Within r²SCAN, NbW (space group Fd-3m) (-1% uniaxial strain along [001]) is found to have an atomic volume of 16.7 Å³/atom.
LaCdAsO (space group P4/nmm) was studied in r²SCAN+rVV10, where its atomic volume equals 20.4 Å³/atom.
Within LDA, SrAg₂Se₂ (space group P-3m1) is found to have an atomic volume of 23.1 Å³/atom.
Hg₄BrCl₅I₂ (space group Fmm2) was studied in rVV10, where its atomic volume equals 31.4 Å³/atom.
Within mBEEF, CsLiS (space group R-3m) is found to have an atomic volume of 30.9 Å³/atom.
Ga₇As₂Sb₅ (space group R3m) was studied in r²SCAN, where its atomic volume equals 27.1 Å³/atom.
CaBiO3 (space group R3) was studied in r²SCAN, where its atomic volume equals 14.8 Å³/atom.
Within PBEsol+D3, Ba₂AuP (space group Fm-3m) (-0.75% biaxial strain in the (111) plane) is found to have an atomic volume of 28.5 Å³/atom.
Within HISS, LaHS₂ (space group P2₁/m) (-3% uniaxial strain along [100]) is found to have an atomic volume of 22.1 Å³/atom.
Within r²SCAN+rVV10, TiNbMoGe (space group P4mm) is found to have an atomic volume of 16.1 Å³/atom.
Within r²SCAN, Rb₆Cl₂IBr₃ (space group C2) is found to have an atomic volume of 41.2 Å³/atom.
Within SevenNet-l3i5+D3(BJ) (machine-learned potential), MgSnN₂ (space group Cm) is found to have an atomic volume of 14.0 Å³/atom.